Simulation summary

According to RPA@PBEsol, CrNi₂PtN (P4/mmm, #123) (remark: doubtful: it includes the strain energy of another functional's geometry) has an energy of mixing from Ni3PtN and Cr3PtN in the Pm-3m structure of -34.98 meV/atom.